Simulation summary

α-cristobalite SiO2(101) with a single-silanol density of 4.9 nm⁻², band of the antisymmetric deformation of CH3 bonded to Si (6 modes per cell) at the reacting site after the step O-H* + SiMe3(NMe2) → O-SiMe3* + HNMe2, 1.6 nm² cell
functional: r²SCAN+rVV10
remark: such values missed their lab check in r2SCAN+rVV10; the product may have lower forms
harmonic freq. (intensity-weighted avg.): 1454 cm⁻¹
harmonic frequency ω of the deuterated analog (D for H): 1049 cm⁻¹

Si(100)-(2×1), with one H on each dimer atom, band of the Si-C stretch of CH2 bonded to C and Si (one mode per cell) at the reacting site after the step Si-H* + Si(nPr)Cl3 → Si-Si(nPr)Cl2* + HCl, 1.2 nm² cell
functional: r²SCAN+rVV10
remark: the product may have lower forms
harmonic vibrational frequency: 737 cm⁻¹
harmonic frequency ω of the deuterated analog (D for H): 662 cm⁻¹

clean Ir(111) surface, band of the bend of SiH bonded to Cl and two Ir (the lower in wavenumber of 2 such; one mode per cell) at the reacting site before the step SiH2Cl* → SiH2* + Cl* (earlier: SiH2Cl2 dissociates at its bond to Cl), 1.0 nm² cell
functional: r²SCAN+rVV10
remark: such values missed their lab check in r2SCAN+rVV10; one H had left the Si atom beforehand, which the equation doesn't show
harmonic vibrational frequency: 602 cm⁻¹
harmonic frequency ω of the deuterated analog (D for H): 438 cm⁻¹

β-Si3N4(10-10) surface terminated with 4.5 NH2 and 4.5 NH per nm², band of the bend of NH bonded to Hf and Si (one mode per cell) at the reacting site after the step N-H* + HfCl4 → N-HfCl3* + HCl, 1.3 nm² cell
functional: PBEsol
remark: such values missed their lab check in r2SCAN+rVV10; the product may have lower forms
harmonic vibrational frequency: 997 cm⁻¹

clean Ru(0001) surface, band of the C-C stretch of CH3 bonded to C (2 modes per cell) at the reacting site after the step ZnEt* → Zn* + Et* (earlier: ZnEt2 dissociates at its bond to Et), 1.0 nm² cell
functional: rev-vdW-DF2
remark: such values missed their lab check in r2SCAN+rVV10; the product may have lower forms
harmonic freq. (intensity-weighted avg.): 949 cm⁻¹

hydroxylated monoclinic HfO2(001), with 7.6 bridging OH per nm², band of the antisymmetric Hf-O stretch of OH bonded to two Hf (one mode per cell) at the reacting site after the step O-H* + O-MoO2Cl* → (O)2MoO2* + HCl (earlier: MoO2Cl2 binds at O-H and loses Cl as HCl), 1.1 nm² cell
functional: r²SCAN+rVV10
remark: such values missed their lab check in r2SCAN+rVV10; the product may have lower forms; less sure, as it couples to atoms that were held
harmonic vibrational frequency: 602 cm⁻¹
harmonic frequency ω of the deuterated analog (D for H): 612 cm⁻¹

Mo(110)-(2×1)-O surface, 0.5 ML O in threefold hollows, band of the antisymmetric Mo-O stretch of O bonded to three Mo and Si (the lower in wavenumber of 2 such; one mode per cell) at the reacting site after the step SiMe3(NMe2) → SiMe3* + NMe2*, 1.1 nm² cell
functional: r²SCAN+rVV10
remark: such values missed their lab check in r2SCAN+rVV10; the product may have lower forms
harmonic vibrational frequency: 368 cm⁻¹
harmonic frequency ω of the deuterated analog (D for H): 352 cm⁻¹